CsAuSnSe3 (C2/m) | the study of doping limits (r²SCAN+rVV10, against HSE06's band edges) | n-type doping limit below the conduction-band bottom 0.211 eV
SrZn2As2 (P-3m1) | the study of doping limits (r²SCAN, against HSE06's band edges) | n-type doping limit below the conduction-band bottom 0.01 eV | p-type doping limit above the valence-band top -0.95 eV
ZnAlAsS (No. 160) | the study of doping limits (r²SCAN, against HSE06's band edges) | n-type doping limit below the conduction-band bottom 0.57 eV | p-type doping limit above the valence-band top 0.31 eV
SnGe$_{2}$O$_{6}$ (No. 15) | the study of doping limits (r²SCAN, against HSE06's band edges) | n-type doping limit below the conduction-band bottom -1.05 eV
KGe$_{3}$As$_{3}$ (No. 62) | the study of doping limits (r²SCAN, against HSE06's band edges) | n-type doping limit below the conduction-band bottom 0.50 eV | p-type doping limit above the valence-band top 0.47 eV | lower doping limit 0.47 eV
SrBeS2 (I-42d) | the study of doping limits (r²SCAN, against HSE06's band edges) | n-type doping limit below the conduction-band bottom 1.78 eV | p-type doping limit above the valence-band top -0.28 eV | higher doping limit 1.78 eV
Cu$_{8}$SiSe$_{6}$ (No. 31) | the study of doping limits (r²SCAN, against HSE06's band edges) | n-type doping limit below the conduction-band bottom 1.00 eV
calcium zinc oxide (CaZn$_{7}$O$_{8}$) (No. 156) | the study of doping limits (r²SCAN, against HSE06's band edges) | n-type doping limit below the conduction-band bottom -1.37 eV | p-type doping limit above the valence-band top 0.30 eV
La3ScO6 (R-3) | the study of doping limits (r²SCAN, against HSE06's band edges) | n-type doping limit below the conduction-band bottom 0.26 eV | p-type doping limit above the valence-band top 0.89 eV
Cu2InAlS4 (I-4) | the study of doping limits (r²SCAN+rVV10, against HSE06's band edges) | n-type doping limit below the conduction-band bottom 0.51 eV | p-type doping limit above the valence-band top -0.11 eV | higher doping limit 0.51 eV
copper zinc gallium telluride (CuZn$_{2}$GaTe$_{4}$) (No. 121) | the study of doping limits (r²SCAN+rVV10, against HSE06's band edges) | n-type doping limit below the conduction-band bottom 0.906 eV | p-type doping limit above the valence-band top 0.04 eV
Ca$_{3}$BN$_{3}$ (No. 123) | the study of doping limits (r²SCAN, against HSE06's band edges) | n-type doping limit below the conduction-band bottom -0.75 eV | p-type doping limit above the valence-band top -0.01 eV
Ba$_{3}$In$_{2}$O$_{5}$F$_{2}$ (No. 139) | the study of doping limits (r²SCAN, against HSE06's band edges) | n-type doping limit below the conduction-band bottom 0.98 eV
Ag$_{4}$ZnGe$_{2}$S$_{7}$ (No. 9) | the study of doping limits (r²SCAN, against HSE06's band edges) | n-type doping limit below the conduction-band bottom 0.789 eV | p-type doping limit above the valence-band top 0.33 eV
KNO2 (P21/c) | the study of doping limits (r²SCAN, against HSE06's band edges) | n-type doping limit below the conduction-band bottom 0.03 eV
Ag2HgGeTe2Se2 (C2) | the study of doping limits (r²SCAN+rVV10, against HSE06's band edges) | n-type doping limit below the conduction-band bottom 0.05 eV | p-type doping limit above the valence-band top 0.17 eV